crystal, symmetry, case, theory, remark, result
monoclinic CuBSeS, No. 9, -, r2SCAN, -, 1D u_rms(Cu) at 298 K 0.099 Å; 1D u_rms(B) at 298 K 0.078 Å; 1D u_rms(Se) at 298 K 0.071 Å; 1D u_rms(S) at 298 K 0.072 Å
tetragonal MnAlSi, No. 107, at 300 K, r2SCAN, -, lattice thermal conductivity κL 36 W/(m·K); κL (isotopically pure) 36 W/(m·K); lattice thermal conductivity κL for 100 nm grains 24 W/(m·K); lattice contribution to the thermal diffusivity 13 mm²/s; constant-volume heat capacity 2.85 MJ/(m³ K); heat-capacity-weighted anharmonic linewidth (% of frequency) 0.50
trilayer nickelate La-438, -, -, r2SCAN+U, -, E_form -2.7 eV/atom
orthorhombic Ba5Ga6O14, No. 36, -, r2SCAN, signs depend on the cell's orientation, electronic contribution to the Pockels coefficient r42 0.08 pm/V; electronic contribution to the Pockels coefficient r33 -0.04 pm/V; electronic contribution to the Pockels coefficient r13 -0.03 pm/V; electronic contribution to the Pockels coefficient r51 -0.03 pm/V; electronic contribution to the Pockels coefficient r23 0.08 pm/V
monoclinic Zr3O3N2, No. 8, at 600 K, r2SCAN, -, frequency at 50% cumulative lattice thermal conductivity for 100 nm grains 89 1/cm; frequency at 90% cumulative lattice thermal conductivity for 100 nm grains 259 1/cm
tetragonal HgCdTe2, No. 122, electrons as charge carriers, r2SCAN with spin–orbit coupling, "The undoped crystal's own electrons and holes change the coefficient by 10 μV/K or more up to 10¹⁸ per cm³ at 600 K and up to 10¹⁸ at 900 K, and the second set's often at heavier doping and lower temperature too. Those values hang on the gap, and on giving electrons and holes the same relaxation time. r2SCAN usually makes a gap too narrow. HSE06 gives these bands a gap of 0.48 eV", Seebeck coefficient S at T = 600 K and doping concentration 1e+18 cm⁻³ -122 μV/K; Seebeck coefficient S at T = 600 K and doping concentration 1e+19 cm⁻³ -77 μV/K
orthorhombic Sr2GeO4 (strontium orthogermanate), No. 33, -, r2SCAN, -, centre wavenumber of the strongest Raman band 769 1/cm; area fraction of the most intense Raman line in per cent 18; scattering efficiency of the most intense Raman band 46 ×10⁻⁹ per cm per sr; Raman efficiency (total) 250 ×10⁻⁹ per cm per sr; average electronic contribution to the dielectric constant 3.23
hexagonal RbMnBr3 (rubidium manganese tribromide), No. 185, -, r2SCAN+U+rVV10 and HSE06, -, εs 8
rhombohedral BaMg2(PO4)2, No. 148, at 600 K, r2SCAN, -, phonon frequency below which 50% of the heat is carried 118 1/cm; phonon frequency below which 90% of the heat is carried 433 1/cm
tetragonal CsPO2N2H4, No. 96, -, r2SCAN, without LO-TO splitting, highest Γ-point phonon frequency 3473 1/cm
orthorhombic Mg2VN3, No. 36, -, r2SCAN, -, elastic stiffness constant C11 249 GPa; elastic stiffness constant C12 102 GPa; elastic stiffness constant C13 106 GPa; elastic stiffness constant C22 246 GPa; elastic stiffness constant C23 120 GPa; elastic stiffness constant C33 137 GPa
rhombohedral Li8PbO6 (octalithium plumbate), No. 148, at 300 K, r2SCAN, -, median mean free path of heat-carrying phonons 37 nm; median group velocity of heat-carrying phonons 3.6 km s⁻¹; median relaxation time of heat-carrying phonons 7.9 ps